First-principles data

compound  system  theory  remark  cell length a [Å]  unit-cell dimension along the b axis [Å]  unit-cell dimension along the c axis [Å]
Sb-substituted polar orthorhombic Hf0.5Zr0.5O2 with Sb on 6.25% of cation sites and 1.56% of the O sites vacant to compensate it  stress-free, one quasi-random Hf15Zr15Sb2O63 cell  r2SCAN+rVV10  not checked against measurements  5.279  5.047  5.079